First-principles data

N_O point defect close to the interface of amorphous Al2O3 on amorphous InGaZnO4, layer: amorphous Al2O3, distance from interface 2: 2.6 Å, bonded atoms: 2 Al; hybrid DFT (HSE06) (remark: one site in one model; its depth differs with its charge; this method missed its lab check); +1/0 trap level above the valence band edge of amorphous InGaZnO4 1.95 eV; separation between the amorphous InGaZnO4 conduction-band edge and the +1/0 trap level, EC − Et 0.67 eV; +1/0 trap level above the valence band edge of amorphous Al2O3 1.73 eV; separation between the amorphous Al2O3 conduction-band edge and the +1/0 trap level, EC − Et 3.71 eV
interstitial oxygen near the interface between amorphous SiO2 and amorphous InGaZnO4 in model 2, 4.0 Å from interface 2 in the amorphous InGaZnO4 layer, with 2 In and 1 Zn nearest neighbors at charge +1 versus 2 In and 1 Zn at charge -2; TASK (remark: one site in one model; a metastable level in HSE06; the defect moves or rebonds away from this site; not converged with the cell's size; its depth differs with its charge; the same calculation in HSE06 missed its lab check); 0/-1 trap level above the valence band edge of amorphous InGaZnO4 1.28 eV